Calculations on L12 Ni3Ti (Pm-3m) with optB88-vdW yield an electronic DOS in a window of about ±0.2 eV centered on the Fermi energy of 0.616 states/eV per atom, a mean Fermi velocity ⟨vF⟩ of 1.687 10⁵ m/s, a polycrystalline shear modulus in the Voigt-Reuss-Hill approximation of 89.63 GPa, a VRH-averaged elastic modulus E of 233.1 GPa, a C11 of 286.9 GPa and a C12 of 148.1 GPa.
Calculations on C4Ca3Mn (C2/m) with PBEsol yield an electronic DOS in a window of about ±0.2 eV centered on the Fermi energy of 0.397 states/eV per atom, a spin polarisation near the Fermi level of -42.36 %, a polycrystalline shear modulus in the Voigt-Reuss-Hill approximation of 36.99 GPa, a VRH-averaged elastic modulus E of 94.23 GPa, a largest local magnetic moment (spin contribution) of 2.054 μB and a ν_VRH of 0.274.
With PBEsol, we obtain for Ta7Ti (P4/mmm) an electronic DOS in a window of about ±0.2 eV centered on the Fermi energy of 1.525 states/eV per atom.
With PBEsol, we obtain for rhombohedral B2Mo an electronic DOS in a window of about ±0.2 eV centered on the Fermi energy of 0.309 states/eV per atom.
Calculations on GaMg3 (Pm-3m) with WC yield an electronic DOS in a window of about ±0.2 eV centered on the Fermi energy of 0.387 states/eV per atom and a mean Fermi velocity ⟨vF⟩ of 10.51 10⁵ m/s.
Calculations on SrAuGe3 (I4mm) (on the lattice of SrAuSn3) with LDA yield an electronic DOS in a window of about ±0.2 eV centered on the Fermi energy of 0.407 states/eV per atom.
Calculations on FePd7 (Fm-3m) with HSE06 yield an electronic DOS in a window of about ±0.2 eV centered on the Fermi energy of 0.478 states/eV per atom, a spin polarisation near the Fermi level of -63.19 % and a largest local magnetic moment (spin contribution) of 3.842 μB.
Calculations on AsAuPb (P3m1) (fixed AuSnAs cell) with LDA+SOC yield an electronic DOS in a window of about ±0.2 eV centered on the Fermi energy of 0.479 states/eV per atom and a mean Fermi velocity ⟨vF⟩ of 9.183 10⁵ m/s.
Calculations on Au2Ga2S3Se (P3m1) (at 3 GPa) with HSE06+D3(BJ) yield an electronic DOS in a window of about ±0.2 eV centered on the Fermi energy of 0.240 states/eV per atom.
Calculations on L12 Pt3Zr (Pm-3m) with WC yield an electronic DOS in a window of about ±0.2 eV centered on the Fermi energy of 0.172 states/eV per atom and a mean Fermi velocity ⟨vF⟩ of 3.722 10⁵ m/s.
Calculations on NbRuMo4 (P3m1) with r2SCAN yield an electronic DOS in a window of about ±0.2 eV centered on the Fermi energy of 0.739 states/eV per atom, a ħω_p (directional average) of 4.596 eV, a basal-plane Drude plasma energy ħω_p of 4.390 eV, a c-axis unscreened plasma energy of 4.984 eV, a bulk resistivity × MFP, directional mean of 10.79 10⁻¹⁶ Ω m² and a ρλ perpendicular to the c-axis of 11.14 10⁻¹⁶ Ω m².
With WC, we obtain for AlHf4P (I422) an electronic DOS in a window of about ±0.2 eV centered on the Fermi energy of 0.407 states/eV per atom.
Calculations on NbNi3 (Pm-3n) with WC yield an electronic DOS in a window of about ±0.2 eV centered on the Fermi energy of 0.938 states/eV per atom.
With PBEsol, we obtain for Pd5Zn (Cmmm) an electronic DOS in a window of about ±0.2 eV centered on the Fermi energy of 1.062 states/eV per atom, a polycrystalline shear modulus in the Voigt-Reuss-Hill approximation of 58.20 GPa, a VRH-averaged elastic modulus E of 158.6 GPa, a ν_VRH of 0.362, an aggregate compressional wave velocity VP of 4.825 km s⁻¹ and a polycrystalline shear wave velocity of 2.244 km s⁻¹.
Calculations on S4V5 (I4/m) with LDA yield an electronic DOS in a window of about ±0.2 eV centered on the Fermi energy of 0.641 states/eV per atom.
Calculations on HfInZr (I4mm) with HISS yield an electronic DOS in a window of about ±0.2 eV centered on the Fermi energy of 0.752 states/eV per atom and a mean Fermi velocity ⟨vF⟩ of 4.112 10⁵ m/s.